V2Co9Al (P4/mmm); DFT-r2SCAN; ρλ product along the least favorable axis 22.7 ×10⁻¹⁶ Ω m²; transport spin polarization -42 %